Computed values

CCSD(T)//ωB97X-D3(BJ) gives the gas-phase dissociative electron attachment e⁻ + WSCl4 → WSCl3 + Cl⁻ (remark: not checked against measurements; some of this molecule's thresholds have a large triples correction) a reaction threshold energy from thermochemistry at 0 K of -0.63 eV.